Rb2Pt(CO3)2 [C2/m, #12] by r2SCAN → energy of formation -1.5 eV per atom
YNiRh2Si2 [Imma, #74] by r2SCAN → energy of formation -1.0 eV per atom
Sm2Hf2O5S2 [I4/mmm, #139] by r2SCAN → energy of formation -3.4 eV per atom
Fe3Co4 [I4/mmm, #139] by r2SCAN → energy of formation -0.2 eV per atom
Cu10Ge3 [P63/m] by r2SCAN → energy of formation 0.1 eV per atom
ordered Hf0.5Zr0.375Ti0.125 [Pmm2, #25] by r2SCAN → energy of formation 0.0 eV per atom
SrHgZn2F8 [I-4, #82] by r2SCAN → energy of formation -2.7 eV per atom
UPt2 [Cmcm, #63] by r2SCAN → energy of formation -0.9 eV per atom